Formula & Space group & Functional & Remark & Bi2InS4Cl–La2InS4Cl mixing energy (C2/m endmembers as reference) [meV per atom] \\
\hline
LaBiInS4Cl & No. 8 & mBEEF & doubtful: it includes the strain energy of another functional's geometry & -18.43 \\